Relaxed structures from a DFT study of H on N's site at the threading edge (a-type) dislocation in GaN (P63mc)

They can include metastable forms and reference structures, such as a clean host or a free molecule. Learned potentials proposed many of the starting structures, and made any amorphous part.

The defect in the dipole's cell (Ga340HN339, charge +1, net moment 1 μB), relaxed in r2SCAN:
680
Lattice="27.1075 0 -0.0001 1.6682 27.6389 -0.0003 0 0 10.3674" pbc="T T T"
Ga 19.443 0.163 0.002
Ga 22.797 0.174 0.001
Ga 16.056 0.32 0.003
Ga 26.216 0.36 0.001
Ga 2.521 0.548 0.001
Ga 12.658 0.53 0.001
Ga 5.915 0.702 0
Ga 9.273 0.699 0
Ga 7.602 3.468 -0.001
Ga 21.158 8.372 -0.001
Ga 19.637 11.179 0.002
Ga 22.705 11.153 0.002
Ga 16.604 11.322 -0.001
Ga 25.76 11.251 0
Ga 21.177 13.924 0.001
Ga 24.207 13.98 0.003
Ga 18.173 14.074 0.001
Ga 27.208 14.182 -0.001
Ga 22.661 16.715 0.008
Ga 19.746 16.828 0.004
Ga 25.651 16.895 0
Ga 16.765 17.042 0.001
Ga 1.519 17.165 -0.001
Ga 13.768 17.239 0
Ga 24.011 19.582 0.017
Ga 18.454 19.776 0.018
Ga 26.978 19.881 -0.001
Ga 15.413 19.974 0.004
Ga 2.943 20.053 0.001
Ga 6.064 20.15 -0.001
Ga 12.326 20.105 0.001
Ga 9.201 20.167 0
Ga 17.311 22.631 0.007
Ga 14.073 22.797 0.001
Ga 7.614 22.909 -0.001
Ga 10.844 22.893 -0.001
Ga 22.785 25.003 0.011
Ga 19.311 25.171 0.011
Ga 26.288 25.261 0.004
Ga 15.905 25.406 0.002
Ga 2.586 25.454 0.001
Ga 5.938 25.593 0
Ga 9.25 25.636 0
Ga 12.558 25.57 0
Ga 20.564 22.335 0.072
N 18.033 8.442 1.948
N 21.158 8.379 1.948
N 24.291 8.409 1.948
N 27.4 8.536 1.945
N 14.945 8.588 1.945
N 3.329 8.754 1.936
N 11.93 8.802 1.934
N 6.154 9.16 1.887
N 9.113 9.191 1.883
N 19.642 11.195 1.942
N 22.703 11.168 1.942
N 16.614 11.344 1.942
N 25.749 11.272 1.941
N 1.645 11.481 1.937
N 13.622 11.55 1.938
N 4.579 11.788 1.921
N 10.688 11.827 1.919
N 7.631 11.928 1.914
N 21.181 13.935 1.933
N 24.195 14.001 1.936
N 18.186 14.092 1.939
N 27.183 14.214 1.938
N 15.206 14.312 1.941
N 3.046 14.476 1.933
N 12.227 14.529 1.934
N 6.091 14.633 1.929
N 9.178 14.649 1.93
N 22.663 16.714 1.937
N 19.74 16.816 1.944
N 25.623 16.928 1.933
N 16.783 17.069 1.942
N 1.495 17.189 1.939
N 13.782 17.261 1.941
N 4.544 17.352 1.938
N 7.636 17.416 1.938
N 10.728 17.384 1.939
N 23.917 19.595 1.943
N 26.941 19.889 1.941
N 15.438 19.983 1.946
N 2.927 20.057 1.944
N 12.336 20.11 1.946
N 6.058 20.151 1.944
N 9.203 20.169 1.945
N 24.962 22.489 1.947
N 19.447 0.136 1.971
N 22.793 0.142 1.971
N 16.06 0.291 1.967
N 26.212 0.32 1.964
N 2.517 0.511 1.964
N 12.662 0.497 1.966
N 5.913 0.678 1.969
N 9.273 0.676 1.97
N 17.82 2.913 1.963
N 21.128 2.864 1.962
N 24.446 2.91 1.962
N 0.719 3.061 1.962
N 14.464 3.063 1.963
N 4.139 3.259 1.966
N 11.058 3.27 1.967
N 7.601 3.457 1.98
N 19.517 5.621 1.957
N 22.767 5.612 1.956
N 16.257 5.71 1.958
N 26.04 5.685 1.958
N 2.261 5.846 1.961
N 12.946 5.878 1.961
N 5.681 6.119 1.972
N 9.534 6.154 1.971
N 18.522 19.784 1.961
N 20.634 22.324 1.96
N 17.337 22.598 1.963
N 28.233 22.692 1.951
N 4.374 22.83 1.952
N 14.081 22.782 1.957
N 7.614 22.897 1.953
N 10.846 22.882 1.954
N 22.79 24.967 1.987
N 19.316 25.148 1.974
N 26.285 25.22 1.968
N 2.583 25.42 1.961
N 15.91 25.372 1.964
N 12.561 25.547 1.962
N 5.935 25.568 1.961
N 9.249 25.616 1.962
H 21.236 19.272 2.123
Ga 19.464 1.998 2.592
Ga 22.79 2.004 2.591
Ga 16.109 2.137 2.591
Ga 26.169 2.159 2.592
Ga 2.469 2.348 2.595
Ga 12.718 2.339 2.594
Ga 5.899 2.535 2.598
Ga 9.3 2.536 2.597
Ga 21.138 4.71 2.591
Ga 17.866 4.761 2.59
Ga 24.417 4.755 2.59
Ga 0.635 4.894 2.591
Ga 14.559 4.903 2.59
Ga 4.028 5.092 2.596
Ga 11.177 5.109 2.595
Ga 7.596 5.32 2.634
Ga 16.437 7.549 2.592
Ga 19.575 7.462 2.593
Ga 22.734 7.452 2.592
Ga 25.889 7.522 2.592
Ga 1.901 7.668 2.593
Ga 13.343 7.701 2.591
Ga 4.928 7.88 2.592
Ga 10.338 7.911 2.59
Ga 21.165 10.21 2.594
Ga 24.257 10.241 2.593
Ga 18.083 10.276 2.593
Ga 15.047 10.429 2.591
Ga 27.319 10.371 2.591
Ga 3.219 10.591 2.587
Ga 12.055 10.641 2.585
Ga 6.138 10.951 2.585
Ga 9.138 10.976 2.583
Ga 19.64 13.012 2.594
Ga 22.706 12.982 2.594
Ga 25.752 13.096 2.59
Ga 16.626 13.178 2.59
Ga 1.644 13.317 2.587
Ga 13.644 13.391 2.587
Ga 4.611 13.598 2.588
Ga 10.671 13.635 2.587
Ga 7.639 13.724 2.586
Ga 21.172 15.721 2.592
Ga 24.216 15.804 2.587
Ga 18.173 15.911 2.585
Ga 27.198 16.042 2.591
Ga 15.215 16.153 2.591
Ga 3.069 16.3 2.589
Ga 6.107 16.448 2.588
Ga 12.219 16.354 2.589
Ga 9.175 16.465 2.588
Ga 22.595 18.455 2.644
Ga 19.799 18.582 2.639
Ga 25.565 18.734 2.588
Ga 16.883 18.908 2.587
Ga 1.444 19.019 2.589
Ga 13.843 19.094 2.59
Ga 4.522 19.178 2.589
Ga 7.636 19.242 2.588
Ga 10.752 19.212 2.589
Ga 18.937 21.616 2.57
Ga 26.705 21.708 2.594
Ga 15.653 21.811 2.587
Ga 2.797 21.884 2.588
Ga 12.433 21.942 2.588
Ga 6.013 21.982 2.588
Ga 9.225 22.001 2.588
Ga 20.984 24.122 2.573
Ga 24.619 24.309 2.598
Ga 17.547 24.432 2.585
Ga 28.049 24.516 2.591
Ga 14.19 24.618 2.589
Ga 4.297 24.662 2.589
Ga 7.603 24.734 2.589
Ga 10.887 24.72 2.59
Ga 22.779 26.867 2.593
Ga 19.385 26.997 2.586
Ga 26.214 27.061 2.592
Ga 15.981 27.211 2.591
Ga 2.524 27.253 2.592
Ga 5.915 27.411 2.592
Ga 12.6 27.393 2.592
Ga 9.26 27.463 2.592
Ga 7.643 8.444 2.713
Ga 23.717 21.307 2.729
N 21.14 4.725 4.549
N 17.869 4.776 4.549
N 24.417 4.773 4.549
N 0.629 4.918 4.549
N 14.566 4.923 4.55
N 16.446 7.545 4.537
N 19.579 7.463 4.54
N 22.733 7.455 4.54
N 25.882 7.523 4.537
N 1.884 7.66 4.531
N 13.365 7.688 4.53
N 4.896 7.856 4.521
N 10.377 7.883 4.518
N 7.648 8.15 4.506
N 21.164 10.205 4.536
N 24.26 10.233 4.534
N 18.08 10.265 4.535
N 15.042 10.41 4.532
N 27.327 10.355 4.531
N 3.231 10.571 4.526
N 12.049 10.62 4.525
N 6.156 10.907 4.502
N 9.126 10.935 4.5
N 19.634 13.003 4.531
N 22.71 12.976 4.531
N 25.77 13.076 4.528
N 16.613 13.157 4.53
N 1.664 13.294 4.528
N 13.63 13.368 4.53
N 4.63 13.574 4.519
N 10.658 13.612 4.519
N 7.642 13.702 4.514
N 21.172 15.721 4.519
N 24.238 15.783 4.516
N 18.162 15.894 4.522
N 27.218 16.018 4.53
N 15.205 16.129 4.535
N 3.085 16.28 4.528
N 12.209 16.334 4.529
N 6.115 16.434 4.526
N 9.171 16.45 4.526
N 25.6 18.714 4.513
N 16.863 18.885 4.528
N 1.459 19.004 4.533
N 13.831 19.078 4.536
N 4.528 19.169 4.534
N 7.636 19.235 4.534
N 10.748 19.202 4.535
N 18.892 21.594 4.541
N 15.653 21.804 4.549
N 2.786 21.888 4.545
N 12.436 21.942 4.546
N 6.01 21.987 4.544
N 9.225 22.005 4.544
N 19.465 2.021 4.557
N 22.794 2.027 4.557
N 16.107 2.168 4.554
N 26.17 2.19 4.553
N 2.469 2.381 4.557
N 12.718 2.37 4.558
N 5.9 2.558 4.567
N 9.299 2.557 4.567
N 4.024 5.12 4.558
N 11.183 5.134 4.558
N 7.599 5.33 4.592
N 22.647 18.461 4.552
N 19.794 18.617 4.564
N 23.511 21.335 4.569
N 26.664 21.706 4.55
N 20.985 24.221 4.552
N 24.613 24.321 4.566
N 17.547 24.461 4.558
N 28.04 24.535 4.555
N 14.191 24.635 4.554
N 4.293 24.681 4.552
N 7.602 24.75 4.551
N 10.888 24.734 4.552
N 22.784 26.892 4.569
N 19.381 27.048 4.556
N 26.215 27.093 4.557
N 15.979 27.244 4.557
N 2.523 27.285 4.555
N 5.916 27.436 4.557
N 12.598 27.416 4.558
N 9.26 27.484 4.558
Ga 19.444 0.172 5.186
Ga 22.799 0.179 5.185
Ga 16.049 0.335 5.187
Ga 26.217 0.36 5.185
Ga 2.521 0.548 5.184
Ga 12.656 0.532 5.185
Ga 5.915 0.702 5.184
Ga 9.273 0.699 5.184
Ga 17.817 2.939 5.182
Ga 21.129 2.886 5.182
Ga 24.45 2.938 5.181
Ga 0.721 3.094 5.182
Ga 14.461 3.095 5.181
Ga 4.14 3.294 5.182
Ga 11.056 3.305 5.181
Ga 7.602 3.468 5.183
Ga 19.518 5.629 5.18
Ga 22.767 5.622 5.18
Ga 16.26 5.718 5.177
Ga 26.038 5.697 5.178
Ga 2.257 5.859 5.173
Ga 12.951 5.888 5.171
Ga 5.685 6.144 5.169
Ga 9.53 6.184 5.167
Ga 18.033 8.43 5.182
Ga 21.158 8.371 5.183
Ga 24.291 8.4 5.182
Ga 27.4 8.52 5.181
Ga 14.948 8.569 5.181
Ga 3.325 8.732 5.18
Ga 11.938 8.778 5.178
Ga 6.191 9.103 5.158
Ga 9.086 9.134 5.155
Ga 22.706 11.148 5.186
Ga 19.635 11.174 5.186
Ga 25.763 11.246 5.183
Ga 16.601 11.317 5.183
Ga 1.661 11.454 5.179
Ga 13.611 11.523 5.178
Ga 4.605 11.757 5.173
Ga 10.67 11.797 5.173
Ga 7.634 11.902 5.17
Ga 21.177 13.909 5.192
Ga 24.218 13.963 5.186
Ga 18.163 14.058 5.186
Ga 27.211 14.181 5.181
Ga 15.184 14.281 5.182
Ga 3.073 14.449 5.179
Ga 12.208 14.504 5.18
Ga 6.104 14.615 5.177
Ga 9.172 14.631 5.177
Ga 22.694 16.634 5.186
Ga 19.711 16.748 5.189
Ga 25.658 16.895 5.186
Ga 16.759 17.042 5.189
Ga 1.523 17.165 5.182
Ga 13.764 17.239 5.184
Ga 4.56 17.337 5.181
Ga 7.639 17.406 5.18
Ga 10.72 17.37 5.182
Ga 24.051 19.607 5.163
Ga 18.414 19.796 5.194
Ga 26.981 19.877 5.182
Ga 15.409 19.97 5.187
Ga 2.944 20.052 5.182
Ga 6.064 20.15 5.182
Ga 12.325 20.104 5.184
Ga 9.201 20.167 5.182
Ga 24.922 22.496 5.176
Ga 17.309 22.637 5.192
Ga 28.227 22.706 5.178
Ga 4.375 22.844 5.182
Ga 14.076 22.797 5.185
Ga 7.615 22.909 5.182
Ga 10.845 22.892 5.183
Ga 22.791 25.02 5.2
Ga 19.288 25.228 5.2
Ga 26.287 25.262 5.189
Ga 15.901 25.409 5.187
Ga 2.585 25.454 5.185
Ga 5.938 25.593 5.183
Ga 9.25 25.636 5.183
Ga 12.558 25.57 5.184
Ga 20.418 22.55 5.303
Ga 21.271 19.329 5.478
N 26.213 0.32 7.148
N 2.517 0.512 7.147
N 12.659 0.5 7.149
N 17.819 2.915 7.147
N 21.128 2.865 7.146
N 24.446 2.91 7.146
N 0.719 3.06 7.146
N 14.461 3.067 7.147
N 19.517 5.621 7.14
N 22.767 5.612 7.14
N 16.256 5.71 7.142
N 26.04 5.684 7.141
N 2.262 5.845 7.144
N 12.945 5.878 7.145
N 18.033 8.44 7.132
N 21.158 8.378 7.132
N 24.291 8.407 7.131
N 27.402 8.531 7.129
N 14.944 8.586 7.129
N 3.33 8.752 7.12
N 11.929 8.802 7.117
N 6.155 9.159 7.071
N 9.113 9.191 7.067
N 19.641 11.191 7.126
N 22.703 11.162 7.125
N 16.611 11.337 7.126
N 25.754 11.26 7.124
N 1.648 11.476 7.121
N 13.621 11.548 7.121
N 4.581 11.786 7.105
N 10.688 11.826 7.103
N 7.631 11.927 7.098
N 21.18 13.93 7.122
N 24.21 13.974 7.119
N 18.175 14.076 7.123
N 27.191 14.202 7.121
N 15.202 14.307 7.124
N 3.05 14.473 7.117
N 12.225 14.527 7.117
N 6.093 14.632 7.113
N 9.177 14.648 7.113
N 22.698 16.628 7.095
N 19.716 16.756 7.106
N 25.644 16.907 7.123
N 16.775 17.065 7.132
N 1.507 17.186 7.123
N 13.775 17.26 7.125
N 4.55 17.352 7.121
N 7.637 17.416 7.121
N 10.726 17.384 7.122
N 24.081 19.553 7.076
N 18.403 19.797 7.115
N 26.997 19.889 7.125
N 15.395 19.986 7.128
N 2.95 20.06 7.125
N 12.32 20.112 7.128
N 6.065 20.153 7.127
N 9.2 20.17 7.128
N 20.523 22.411 7.131
N 24.996 22.495 7.126
N 17.305 22.611 7.14
N 28.249 22.697 7.132
N 4.38 22.833 7.135
N 14.069 22.787 7.138
N 7.614 22.899 7.136
N 10.842 22.884 7.137
N 2.585 25.423 7.144
N 15.903 25.379 7.148
N 5.936 25.57 7.144
N 9.249 25.618 7.145
N 12.558 25.55 7.146
N 19.445 0.14 7.155
N 22.793 0.143 7.155
N 16.054 0.301 7.152
N 5.913 0.679 7.152
N 9.272 0.678 7.153
N 4.139 3.259 7.15
N 11.057 3.272 7.151
N 7.601 3.458 7.164
N 5.682 6.118 7.155
N 9.533 6.154 7.155
N 22.787 24.967 7.173
N 19.3 25.18 7.163
N 26.285 25.221 7.153
N 21.275 19.464 7.327
Ga 19.465 2 7.776
Ga 22.79 2.004 7.775
Ga 16.106 2.143 7.777
Ga 26.169 2.159 7.776
Ga 2.469 2.349 7.779
Ga 12.717 2.341 7.778
Ga 5.899 2.535 7.782
Ga 9.3 2.537 7.781
Ga 21.138 4.711 7.775
Ga 17.866 4.761 7.774
Ga 24.417 4.754 7.774
Ga 0.635 4.894 7.775
Ga 14.558 4.905 7.774
Ga 4.029 5.091 7.78
Ga 11.176 5.109 7.779
Ga 7.596 5.32 7.818
Ga 16.436 7.549 7.776
Ga 19.575 7.461 7.777
Ga 22.734 7.451 7.776
Ga 25.889 7.521 7.776
Ga 1.902 7.665 7.777
Ga 13.342 7.7 7.776
Ga 4.928 7.879 7.776
Ga 10.338 7.911 7.774
Ga 21.164 10.208 7.778
Ga 24.258 10.237 7.778
Ga 18.082 10.274 7.778
Ga 15.044 10.426 7.775
Ga 27.323 10.365 7.776
Ga 3.222 10.588 7.771
Ga 12.054 10.64 7.769
Ga 6.139 10.95 7.768
Ga 9.138 10.975 7.767
Ga 19.639 13.008 7.779
Ga 22.707 12.977 7.779
Ga 25.764 13.08 7.777
Ga 16.619 13.168 7.777
Ga 1.651 13.31 7.771
Ga 13.641 13.389 7.771
Ga 4.614 13.596 7.771
Ga 10.67 13.634 7.771
Ga 7.64 13.722 7.77
Ga 21.174 15.723 7.788
Ga 24.242 15.767 7.788
Ga 18.158 15.889 7.786
Ga 27.217 16.027 7.774
Ga 15.207 16.148 7.774
Ga 3.078 16.296 7.773
Ga 6.11 16.447 7.772
Ga 12.215 16.351 7.774
Ga 9.174 16.463 7.772
Ga 22.763 18.376 7.765
Ga 19.67 18.54 7.763
Ga 25.647 18.715 7.79
Ga 16.829 18.911 7.787
Ga 1.48 19.016 7.776
Ga 13.818 19.092 7.776
Ga 4.534 19.178 7.773
Ga 7.637 19.241 7.773
Ga 10.744 19.211 7.774
Ga 18.881 21.602 7.76
Ga 26.733 21.707 7.776
Ga 15.634 21.813 7.771
Ga 2.807 21.885 7.771
Ga 12.426 21.943 7.772
Ga 6.016 21.983 7.771
Ga 9.223 22.002 7.772
Ga 20.966 24.148 7.793
Ga 24.619 24.302 7.785
Ga 17.54 24.439 7.772
Ga 28.052 24.519 7.774
Ga 14.186 24.621 7.773
Ga 4.298 24.664 7.773
Ga 7.603 24.736 7.773
Ga 10.886 24.721 7.773
Ga 22.779 26.868 7.777
Ga 19.378 27.014 7.781
Ga 26.214 27.061 7.776
Ga 15.978 27.216 7.776
Ga 2.524 27.255 7.776
Ga 5.916 27.412 7.775
Ga 12.598 27.395 7.776
Ga 9.26 27.464 7.776
Ga 7.643 8.443 7.897
Ga 23.816 21.234 7.863
Ga 21.303 19.842 9.518
N 19.464 2.015 9.742
N 22.793 2.024 9.741
N 16.11 2.16 9.74
N 26.169 2.19 9.737
N 2.469 2.381 9.741
N 12.718 2.369 9.742
N 21.139 4.723 9.733
N 17.869 4.774 9.733
N 24.416 4.772 9.733
N 0.629 4.919 9.733
N 14.567 4.92 9.734
N 4.023 5.12 9.742
N 11.183 5.133 9.742
N 16.447 7.545 9.721
N 19.579 7.463 9.724
N 22.732 7.455 9.724
N 25.881 7.523 9.721
N 1.883 7.661 9.715
N 13.366 7.688 9.715
N 4.896 7.856 9.705
N 10.377 7.883 9.702
N 7.648 8.151 9.69
N 21.164 10.206 9.72
N 24.259 10.235 9.719
N 18.081 10.267 9.719
N 15.045 10.412 9.717
N 27.324 10.358 9.716
N 3.23 10.572 9.71
N 12.05 10.62 9.709
N 6.156 10.907 9.686
N 9.126 10.935 9.684
N 19.636 13.007 9.716
N 22.708 12.98 9.715
N 25.762 13.084 9.716
N 16.621 13.163 9.717
N 1.662 13.294 9.713
N 13.632 13.368 9.714
N 4.629 13.574 9.703
N 10.659 13.612 9.703
N 7.642 13.702 9.698
N 21.173 15.737 9.714
N 24.209 15.805 9.719
N 18.19 15.913 9.723
N 27.214 16.017 9.713
N 15.209 16.128 9.718
N 3.084 16.28 9.712
N 12.21 16.334 9.714
N 6.114 16.434 9.71
N 9.172 16.45 9.71
N 22.658 18.483 9.677
N 19.786 18.627 9.688
N 25.595 18.721 9.726
N 16.863 18.888 9.734
N 1.459 19.005 9.72
N 13.831 19.078 9.723
N 4.528 19.169 9.719
N 7.636 19.235 9.719
N 10.747 19.202 9.72
N 23.564 21.307 9.694
N 18.839 21.585 9.729
N 26.671 21.708 9.733
N 15.641 21.807 9.734
N 2.787 21.888 9.729
N 12.432 21.943 9.73
N 6.01 21.987 9.728
N 9.224 22.004 9.728
N 17.545 24.456 9.742
N 28.042 24.535 9.739
N 14.19 24.636 9.738
N 4.293 24.682 9.736
N 7.602 24.75 9.735
N 10.888 24.734 9.736
N 19.388 27.019 9.75
N 26.215 27.091 9.741
N 15.98 27.242 9.741
N 2.523 27.285 9.739
N 5.916 27.436 9.741
N 12.598 27.416 9.742
N 9.26 27.484 9.742
N 5.9 2.558 9.751
N 9.299 2.557 9.751
N 7.599 5.33 9.776
N 20.997 24.15 9.765
N 24.615 24.315 9.751
N 22.783 26.882 9.753
Ga 6.19 9.103 10.342
Ga 9.087 9.134 10.339
Ga 17.818 2.935 10.366
Ga 21.128 2.883 10.366
Ga 24.449 2.936 10.365
Ga 0.721 3.094 10.365
Ga 14.463 3.091 10.365
Ga 4.14 3.294 10.365
Ga 11.057 3.304 10.365
Ga 19.518 5.628 10.364
Ga 22.766 5.621 10.364
Ga 16.261 5.718 10.361
Ga 26.037 5.697 10.361
Ga 2.256 5.86 10.357
Ga 12.953 5.887 10.355
Ga 5.685 6.144 10.353
Ga 9.53 6.183 10.351
Ga 18.034 8.431 10.366
Ga 24.291 8.402 10.366
Ga 27.399 8.522 10.366
Ga 14.95 8.57 10.365
Ga 3.325 8.732 10.364
Ga 11.939 8.778 10.362
Ga 1.66 11.454 10.364
Ga 13.612 11.523 10.362
Ga 4.604 11.757 10.357
Ga 10.67 11.797 10.357
Ga 7.634 11.901 10.354
Ga 15.187 14.282 10.366
Ga 3.072 14.449 10.363
Ga 12.209 14.504 10.364
Ga 6.104 14.614 10.361
Ga 9.172 14.631 10.361
Ga 4.559 17.337 10.366
Ga 7.639 17.405 10.365
Ga 10.721 17.37 10.366
Ga 24.927 22.491 10.357
Ga 28.23 22.707 10.364
Ga 4.376 22.844 10.366
